When Cl diffusion along the coincidence interface of Cu(111) with Al-terminated α-Al2O3(0001) (matched at 13:4 surface cells, rotated by 13.9°, Al2O3 strained by -4.2% and -4.2%) is calculated with PBEsol (remark: the same calculation in r2SCAN missed its lab check; an idealized interface; the cell's two interfaces act on each other across the thin layer), the migration barrier of the pair of substitutional Cl and a vacancy on Cu sites (along [-101]) is 1.68 eV and the migration barrier of the pair of substitutional Cl and a vacancy on Cu sites (along [1-21]) is 1.68 eV. When the etch step Cl2(g) → Cl (held as an anion, near the surface but with no covalent bond to it) + Cl (on the site's neighbour Si), with the surface's Si-Si parted, and Si-H formed (the first reaction of Cl2 near the Si-Si chain bond of (*Si)(*SiH)2SiH) on H/Si(110) at a coverage of one H on every top-layer Si atom (in-plane cell area of 1.25 nm²) is calculated with HSE06-D3(BJ)//r2SCAN+rVV10 (remark: its k-points omit Γ, so the gap may be too wide; the path was followed in a higher electronic state), the theoretical gap of the thin slab with its surface states (with the products adsorbed) is 0.76 eV. When the ligand transfer F* + B(CH3)3 → CH3* + BF(CH3)2, which hands CH3 to a top Al atom (originally bonded to 3 O and 3 F) on fluorinated α-Al$_2$O$_3$(0001) with 15.3 F/nm² (cell area 1.37 nm²) is calculated with r2SCAN+rVV10, the zero-point correction to the activation barrier (from the adsorbed state) is -0.03 eV, the zero-point correction to the transition-state energy (relative to the separated reactants) is -0.03 eV and the zero-point correction to the adsorption energy before reaction is 0.01 eV. When Si_Ru at the Σ5 (310)[001] STGB of CsCl-type RuAl (solute on the Ru site 1.7 Å away from the interface plane, boundary area of 0.84 nm² per solute atom) is calculated with r²SCAN (remark: not checked against measurements), the segregation energy from a substitutional site in bulk RuAl (negative if bound) is -0.34 eV. We ran r2SCAN-D4//ωB97X-D3(BJ) on the gas-phase ligand exchange MoO2(acac)2 + SiH2I2 → MoO2(acac)I + SiH2IOC(CH3)(CHC(CH3)(O)) (acac: acetylacetonate) (remark: not checked against measurements) and found that its reaction enthalpy at 298 K is 21.9 kJ/mol. When a defect pair of a zirconium atom occupying a silicon lattice site and a silicon-site vacancy in α-quartz silicon dioxide (net spin moment: 1 μB for charge -1, 0 μB for charge -2) is calculated with r²SCAN (remark: the same atoms are lower as another defect; it has rearranged away from the named sites; this method missed its lab check), the transition level above valence band (-1/-2) is 3.43 eV and the transition level below conduction band (-1/-2) is 3.18 eV. We ran optB88-vdW//rev-vdW-DF2 on SiBr$_4$* → SiBr$_3$* + Br* on Si-terminated Mo$_3$Si(110) with 11.8 Si/nm² preadsorbed (A = 1.35 nm²) (remark: the same calculation in rev-vdW-DF2 missed its lab check on clean surfaces' barriers; the surface itself rearranges; the saddle is mainly another motion than the bond's breaking) and found that its reverse activation barrier from the separately adsorbed products is 1.38 eV. When a Zn atom (bonded to 5 O; 3.57 Å from the defect) at interstitial H (charge -1; as H on metal; nearest metals Ga at 1.5 Å, Ga at 2.5 Å, Ga at 2.8 Å, Ga at 3.0 Å and Ga at 3.1 Å) in a-GaZnO (Ga:Zn = 2:1) is calculated with r²SCAN (remark: not checked against measurements; a learned potential made the glass; usually not the lowest form at this charge; without the cell's charged background, about 0.2 eV higher per unit of positive charge; with the core hole its sign may differ), the initial-state Zn 1s binding-energy shift (relative to its element's mean in the defect-free film) is 0.54 eV and the initial-state Zn 1s binding-energy shift (relative to the same atom without the defect) is 0.08 eV.